Calculated properties

1. bare cubic TaN(100), distorted, surface Ta atom (bonded to 5 N, and to O of the adsorbate; 0.1 Å below the adsorbate-free surface's top heavy atom; Ta-N 1.96 to 2.35 Å, Ta-adsorbate O 1.94 Å) beside reacted O3 (split into 3 × O (on Ta)), coverage 0.65 per nm²: r²SCAN on r²SCAN+rVV10 geometries (remark: the thin slab distorts; the surface is metastable, as it has a lower form; other products may be lower) atoms-in-molecules (AIM) charge on Ta in the ground state 2.34 e, QTAIM charge of Ta in the presence of the core hole, including the hole's charge 1.88 e
2. amorphous SiO2 with 4.1 Si-CH3 per nm², Ta atom (bonded to 5 Cl, and to O of the surface) of intact adsorbed TaCl5, coverage 0.69 per nm²: r²SCAN on r²SCAN+rVV10 geometries (remark: one small patch, and a learned potential made the glass) atoms-in-molecules (AIM) charge on Ta in the ground state 2.53 e, QTAIM charge of Ta in the presence of the core hole, including the hole's charge 2.24 e, Bader electrons gained by the adsorbate upon core-hole creation (overestimates the charge transfer) 0.14
3. tantalum interstitial in amorphous WSi2, largest interstitial voids as initial sites, relaxed, arithmetic mean over sites: DFT (r2SCAN) (remark: a learned potential made the glass) Bader charge of Ta at the transition state of the easiest hop 0.93 e, Bader volume of Ta at the transition state of the easiest hop 14.9 Å³, magnetic moment on Ta at the transition state for the lowest-energy-barrier hop 0.0 μ_B, nearest-neighbor distance of Ta at the saddle point of the lowest-barrier hop 2.50 Å